Computed values

| compound | symmetry | system | functional | remark | equilibrium activation energy of diffusion by Hf vacancies, from its most stable site (Hf-rich) [eV] | equilibrium activation energy of diffusion by Hf vacancies, from its most stable site (B-rich) [eV] |
|---|---|---|---|---|---|---|
| hexagonal HfB2 | P6/mmm | sodium impurity atoms dissolved, chemical potentials bounded by the elemental phases or spontaneous vacancy formation, competing compounds not considered | PBEsol on r2SCAN geometries | the same calculation in r2SCAN missed its lab check; may not be converged with the cell's size; this route is in doubt | 11.21 | 7.97 |